Calculated properties

formula	space group	system	functional	remark	result
SrAuBi	P63mc	(11-20) surface, 9.6 Å film	hybrid DFT (HSE06)	-	computed direct band gap 0.157 eV
tetragonal ordered In0.4Ga0.6P(100)	I-4m2	thickness t = 4.0 Å	r2SCAN+SOC	doubtful: it includes the strain energy of another functional's geometry	surface energy 0.64 J/m2
orthorhombic ordered Mg0.5Zn1.5LaAl2	C222	point defect Hg(Al) (site 1 of 3), 1 out of 12	DFT (r2SCAN)	-	ΔE_sub 0.31 eV
triclinic Pb6SSe2Te3	P1	neutral point defect V(Pb) (next to 4 Se and 2 Te), pure-element reservoirs, 24-atom supercell	DFT (LDA)	doubtful: it includes the strain energy of another functional's geometry	energy of formation 2.00 eV
Hf2PdNiSi2	R3m	-	r2SCAN-L	-	computed band-gap energy 0.57 eV
monoclinic InAlGaP2As	C2	-	DFT (PBEsol)	-	E_f -0.35 eV per atom
monoclinic CoPt4Ni3Si4	Pm	neutral point defect H(i), pure-element reservoirs, 24-atom supercell	optB88-vdW	doubtful: it includes the strain energy of another functional's geometry	energy of formation 1.15 eV
MgYSc2Cu4	R-3m	neutral Sc vacancy, 32-atom cell	optPBE-vdW	-	mean density of states in a window of roughly ±0.4 eV centred on EF 0.715 states/eV per atom
tetragonal Ti2NbIn(110)	P4/mmm	thickness t = 9.4 Å	DFT (r2SCAN)	-	surface energy 1.85 J/m2
tetragonal ordered Cs0.5Rb0.5CaBi	P4mm	neutral point defect V(Ca), pure-element reservoirs, 24-atom supercell	MS0	doubtful: it includes the strain energy of another functional's geometry	energy of formation 3.41 eV
rhombohedral LaB2C	R-3m	neutral point defect C(B), calculated in a cell of 48 atoms	r2SCAN+SOC	-	mean density of states in a window of roughly ±0.4 eV centred on EF 0.267 states/eV per atom
trigonal Ti4Si2CN	P-3m1	neutral point defect V(N), calculated in a cell of 32 atoms	hybrid DFT (HSE06)	-	mean density of states in a window of roughly ±0.4 eV centred on EF 0.363 states/eV per atom
TiPtGe2	Pmc21	(010) surface, 12.9 Å film	DFT (PBEsol)	-	mean density of states in a window of roughly ±0.2 eV centred on EF 0.727 states/eV per atom
monoclinic Ag4Cu(001)	C2/m	thickness t = 11.4 Å	BEEF-vdW	doubtful: it includes the strain energy of another functional's geometry	surface energy 0.85 J/m2
cubic Cs2OsZnC6N6	Fm-3m	point defect Ir(Os), 1 out of 4	optB88-vdW	-	computed width of the largest electronic gap close to EF 4.262 eV; computed energy separation between the highest filled and lowest empty states 0.000 eV
monoclinic barium metavanadate (BaV2O6)	C2/m	point defect F(O) (site 2 of 3), 1 out of 36	CAM-B3LYP	doubtful	computed width of the largest electronic gap close to EF 3.630 eV; computed energy separation between the highest filled and lowest empty states 3.630 eV
Nb12MoAl3	Pmmm	Hg substituting for Al (site 1 of 2), 1 in 6	PET-OMat-S (machine-learned potential)	-	ΔE_sub 1.25 eV
KClF6	R-3	(11-20) surface, 3.7 Å film	hybrid DFT (HSE06)	doubtful	computed direct band gap 4.393 eV
tetragonal BeZn3Te4(100)	I-42m	thickness t = 11.9 Å	HISS	doubtful: it includes the strain energy of another functional's geometry	surface energy 0.92 J/m2
orthorhombic Pd2Bi(010)	Cmc21	thickness t = 18.2 Å	DFT (PBEsol)	-	electron work function 4.41 eV
tetragonal VW2B2	P4/mbm	-	DFT (r2SCAN)	-	mean density of states in a window of roughly ±0.4 eV centred on EF 0.419 states/eV per atom
monoclinic Sc2V2O7(010)	C2/m	thickness t = 8.9 Å	hybrid DFT (HSE06)	-	electron affinity 2.46 eV
tetragonal ScTiAg4(101)	P4/mmm	thickness t = 12.8 Å	HSE12	-	magnetic moment per atom 0.24 μB per atom
rhombohedral rhodium (Rh)	R-3m	-	rMS-RPBEl	-	mean density of states in a window of roughly ±0.2 eV centred on EF 1.469 states/eV per atom; mean Fermi speed 4.086 10⁵ m/s
orthorhombic BaMg2Ga6	Immm	-	hybrid DFT (HSE06)	-	mean density of states in a window of roughly ±0.2 eV centred on EF 0.265 states/eV per atom
Cu2Sb-type manganese aluminum germanide	-	point defect Sn(Ge), with 25% tin	WC	-	mean density of states in a window of roughly ±0.4 eV centred on EF 0.528 states/eV per atom; degree of spin polarisation around EF -41.18 %; total magnetic moment per cell 6.599 Bohr magnetons; largest on-site spin moment 1.668 Bohr magnetons
rhombohedral Ta7Cr6(10-11)	R-3m	thickness t = 8.4 Å	HSEsol	-	mean density of states in a window of roughly ±0.2 eV centred on EF 0.690 states/eV per atom
monoclinic ordered GaSe0.75S0.25	C2/m	2D form, number of layers: 1	HISS+SOC	-	effective mass of electrons 0.36 m_0
rhombohedral Mg2ScBiO6	R3	point defect Sn(Bi), 1 out of 4	DFT (PBEsol)	-	total magnetic moment per cell 1 Bohr magnetons; largest on-site spin moment 0.128 Bohr magnetons
cubic iron(II) molybdate (FeMoO4)	F-43m	neutral point defect V(Fe), calculated in a cell of 24 atoms	DFT (r2SCAN)	-	mean density of states in a window of roughly ±0.4 eV centred on EF 0.181 states/eV per atom; degree of spin polarisation around EF -100 %; total magnetic moment per cell 14 Bohr magnetons; largest on-site spin moment 3.726 Bohr magnetons
trigonal ZrNiAuAl	P-3m1	-	DFT (PBEsol)	without LO-TO splitting	highest optical phonon frequency at Γ 326 cm⁻¹
MgMo3S4	P-1	Se substituting for S (site 3 of 4), 1 in 16	GW (G₀W₀@r2SCAN)	-	computed width of the largest electronic gap close to EF 1.678 eV; computed energy separation between the highest filled and lowest empty states 1.678 eV